First-principles data

HSE06 on r2SCAN geometries predicts that an O atom (bonded to 1 In, 1 Ga and 2 Zn at 1.98 to 2.15 Å) in melt-quenched amorphous InGaZnO4 (quench rate 270 K/ps) (defect-free, melt-quenched sample 6) (remark: such values missed their lab check; a learned potential made the glass) has a quadrupole coupling C_Q of ¹⁷O of -2.75 MHz.